Computed values

* C15H10MnO7 in C2/c: r2SCAN+rVV10 O 2p orbital occupancy per atom 4.8, barycentre of the filled part of the O 2p band referenced to the valence band edge E_v -4.98 eV
* Se4 Sn2 Zr1 in Pbam, #55: r2SCAN+rVV10 elastic tensor component C11 22.0 GPa, elastic tensor component C12 14.5 GPa, elastic tensor component C13 14.3 GPa, elastic tensor component C22 25.5 GPa, elastic tensor component C23 16.7 GPa, elastic tensor component C33 74.1 GPa
* Ag1 Se8 Sn4 in R-3m, #166: r2SCAN+rVV10 total DOS at the Fermi energy calculated with SOC 0.16 per eV per atom
* Zr3NbC2N2 in R-3m: r²SCAN λ at the reflectance dip 470 nm, dip reflectivity R_dip 18 %
* Br1 F3 Fe1 in P2_1, #4: r2SCAN+U+rVV10 magnetization M 0.00 μB per atom
* Rb2AuBr5 in I4mm: r2SCAN+rVV10 ⟨q_Bader⟩(Rb) 0.86 e, ⟨q_Bader⟩(Au) 0.46 e, ⟨q_Bader⟩(Br) -0.44 e
* Co1 Cu2 S4 Si1 in Pmn2_1, #31: r2SCAN shifted to the HSE06 gap refractive index n (λ → ∞) 2.64, high-frequency relative permittivity 6.96, refractive index at a wavelength of 589 nm 2.97, static electronic birefringence 0.111, birefringence at 589 nm 0.184, optical absorption edge at 1 μm⁻¹ (direct transitions only) 2.35 eV
* Mn2 Ti1 V1 in Fm-3m, #225: r²SCAN magnetization M 0.21 μB per atom